Formula; Symmetry; Functional; Highest magnetic moment on any atom [μ_B]; min(E_non-FM) − E_FM [meV per magnetic atom]
Tl2CuBeCl6; P21/m; r2SCAN+rVV10; 0.57; -1